Calculated properties

- 4H-SiC, O interstitial defect (O$_\text{i}$), 4H polytype, charge -2, C3v symmetry, atom: the defect's O, with 4 Si as neighbours: r2SCAN (remark: further local modes may be missing) single-atom spring constant k$_{max}$ along the stiffest direction with all other atoms clamped 26.3 eV/Å², second-largest eigenvalue of the single-atom Hessian (all other atoms frozen) 23.0 eV/Å², smallest eigenvalue of the on-site force-constant matrix with all other atoms held fixed 22.8 eV/Å²
- monoclinic HfO$_2$, Si–N defect pair (Si$_\text{Hf}$–N$_\text{i}$), charge +3, C1 symmetry, atom: the defect's N, with 3 O, 1 Si and 1 Hf as neighbours: r2SCAN single-atom spring constant k$_{max}$ along the stiffest direction with all other atoms clamped 52.8 eV/Å², second-largest eigenvalue of the single-atom Hessian (all other atoms frozen) 30.3 eV/Å², smallest eigenvalue of the on-site force-constant matrix with all other atoms held fixed 25.2 eV/Å²